{"formula": "amorphous In-Zn-O with In:Zn = 1:2", "case": "Zn atom (with a share of the trapped electrons; neighbours O at 1.95, 2.01 and 2.07 Å; nearest metal Zn at 2.53 Å; 1.65 Å from the defect) at an O vacancy (charge 0; the missing O was bonded to 1 In and 3 Zn; nearest metals Zn at 1.5 Å, Zn at 1.7 Å, Zn at 1.8 Å, In at 2.8 Å and In at 2.9 Å)", "xc": "r²SCAN ΔSCF", "remark": "not checked against measurements; a learned potential made the glass", "Zn 2p core-level binding energy shift relative to the Zn average in the defect-free film [eV]": 0.12}
{"formula": "InGaZnO₄ quenched into the amorphous state at 3 K ps⁻¹", "case": "Zn atom (neighbours O at 1.89, 2.00 and 2.07 Å; H at 1.56 Å; nearest metal Zn at 2.71 Å; 1.56 Å from the defect) at an O vacancy holding one H (charge -1; as H on metal; the missing O was bonded to 2 In and 1 Zn; nearest metals In at 1.8 Å, In at 1.9 Å, Zn at 2.2 Å, Ga at 3.3 Å and Zn at 3.5 Å)", "xc": "r²SCAN ΔSCF", "remark": "not checked against measurements; a learned potential made the glass; it may ionize in a larger cell; metals trap two of the electrons, and in HSE06 such forms are almost never as stable as charge +1; without the cell's charged background, about 0.2 eV higher per unit of positive charge", "Zn 2p core-level binding energy shift relative to the Zn average in the defect-free film [eV]": 0.09}
{"formula": "amorphous Ga-Zn-O with Ga:Zn = 5:1", "case": "metal atom (of those within 4 Å) whose 1s level changes most at interstitial H (charge +1)", "xc": "HSE06 ΔSCF on r²SCAN geometries", "remark": "not checked against measurements; a learned potential made the glass; without the cell's charged background, about 0.2 eV higher per unit of positive charge; some sites include a lasting rearrangement of the glass", "lower end of the range of Zn 2p binding-energy shifts ΔEb at 11 Zn sites (zero at the Zn mean of the film without defects) [eV]": -0.56, "ΔBE(Zn 2p) relative to the Zn mean in the defect-free film (max of 11 Zn sites) [eV]": 1.05, "site-averaged Zn 2p CLS in 3-fold oxygen coordination (3 sites, site BE minus mean Zn BE in the defect-free film) [eV]": 0.81, "site-averaged Zn 2p CLS in 4-fold oxygen coordination (5 sites, site BE minus mean Zn BE in the defect-free film) [eV]": 0.14, "site-averaged Zn 2p CLS in 5-fold oxygen coordination (3 sites, site BE minus mean Zn BE in the defect-free film) [eV]": -0.16}
{"formula": "amorphous Ga-Zn-O with Ga:Zn = 1:1", "case": "Zn atom (neighbours O at 1.89, 1.94, 1.97 and 2.09 Å; nearest metal Zn at 2.90 Å; 3.49 Å from the defect) at an O vacancy (charge +2; the missing O was bonded to 1 Ga and 3 Zn; nearest metals Ga at 2.1 Å, Zn at 2.7 Å, Zn at 2.8 Å, Zn at 2.9 Å and Ga at 3.2 Å)", "xc": "LAK ΔSCF on r²SCAN geometries", "remark": "not checked against measurements; a learned potential made the glass; includes a lasting rearrangement of the glass; without the cell's charged background, about 0.2 eV higher per unit of positive charge", "Zn 2p core-level binding energy shift relative to the Zn average in the defect-free film [eV]": -0.29}
{"formula": "amorphous In-Zn oxide (In:Zn = 1:1)", "case": "Zn atom (with a share of the trapped electrons; neighbours O at 1.95, 1.98 and 2.06 Å; nearest metal In at 2.75 Å; 2.77 Å from the defect) at interstitial H (charge -1; as a hydroxyl; nearest metals Zn at 2.4 Å, Zn at 2.5 Å, Zn at 2.8 Å, Zn at 2.8 Å and Zn at 2.8 Å)", "xc": "HSE06 ΔSCF on r²SCAN geometries", "remark": "not checked against measurements; a learned potential made the glass; it may ionize in a larger cell; metals trap two of the electrons, and in HSE06 such forms are almost never as stable as charge +1; without the cell's charged background, about 0.2 eV higher per unit of positive charge", "Zn 2p core-level binding energy shift relative to the Zn average in the defect-free film [eV]": -0.24}
{"formula": "amorphous Ga-Zn-O with Ga:Zn = 1:5", "case": "Zn atom (neighbours O at 1.86, 1.94, 2.19 and 2.26 Å; nearest metal Zn at 2.84 Å; 2.59 Å from the defect) at interstitial H (charge +1; as a hydroxyl; nearest metals Zn at 2.5 Å, Ga at 2.5 Å, Zn at 2.5 Å, Zn at 2.6 Å and Zn at 2.7 Å)", "xc": "HSE06 ΔSCF on r²SCAN geometries", "remark": "not checked against measurements; a learned potential made the glass; without the cell's charged background, about 0.2 eV higher per unit of positive charge", "Zn 2p core-level binding energy shift relative to the Zn average in the defect-free film [eV]": 0.77}
{"formula": "amorphous In-Zn-O with In:Zn = 2:1", "case": "Zn atom (neighbours O at 1.91, 1.93, 1.96 and 2.18 Å; nearest metal Zn at 2.93 Å), quenched sample no. 5, free of defects", "xc": "LAK ΔSCF on r²SCAN geometries", "remark": "not checked against measurements; a learned potential made the glass", "Zn 2p core-level binding energy shift relative to the Zn average in the defect-free film [eV]": -0.14}
{"formula": "amorphous In-Zn-O with In:Zn = 1:5", "case": "Zn atom (with a share of the trapped electrons; neighbours O at 1.92, 1.95 and 2.29 Å; nearest metal Zn at 2.43 Å; 2.55 Å from the defect) at interstitial H (charge -1; as a hydroxyl; nearest metals Zn at 2.4 Å, Zn at 2.4 Å, Zn at 2.5 Å, Zn at 2.6 Å and Zn at 2.6 Å)", "xc": "LAK ΔSCF on r²SCAN geometries", "remark": "not checked against measurements; a learned potential made the glass; it may ionize in a larger cell; metals trap two of the electrons, and in HSE06 such forms are almost never as stable as charge +1; includes a lasting rearrangement of the glass; without the cell's charged background, about 0.2 eV higher per unit of positive charge", "Zn 2p core-level binding energy shift relative to the Zn average in the defect-free film [eV]": -0.09}
{"formula": "a-InGaZnO (In:Ga:Zn = 1:3:6)", "case": "Zn atom (neighbours O at 1.98, 1.99, 2.07 and 2.30 Å; H at 1.65 Å; nearest metal Zn at 2.61 Å; 1.65 Å from the defect) at interstitial H (charge -1; as H on metal; nearest metals Zn at 1.7 Å, Zn at 1.7 Å, Ga at 2.9 Å, Zn at 3.1 Å and Ga at 3.4 Å)", "xc": "r²SCAN ΔSCF", "remark": "not checked against measurements; a learned potential made the glass; usually not the lowest form at this charge; without the cell's charged background, about 0.2 eV higher per unit of positive charge", "Zn 2p core-level binding energy shift relative to the Zn average in the defect-free film [eV]": -0.17}
{"formula": "amorphous Al₂O₃/amorphous InGaZnO₄ heterostructure", "case": "Zn atom (bonded to 3 O at 1.91 to 2.11 Å and 1 S at 2.27 Å; bonded to the added S; 1.7 Å into the amorphous InGaZnO4 from the interface) at an O vacancy with added S (charge 0; 2.6 Å into the amorphous InGaZnO4 from the interface) in a stack", "xc": "HSE06 ΔSCF", "remark": "atoms' shifts narrowly missed their lab check; one small model of the interface", "ΔBE (Zn 2p, same atom, with defect minus without) [eV]": 0.07}